DFT results

| formula | space group | case | theory | mean electron mass [electron masses] |
|---|---|---|---|---|
| ordered Sb2Te0.5S2.5 | Pmn2_1 | carriers: electrons | HSE06 with spin-orbit coupling where it matters, over all directions | 0.59 |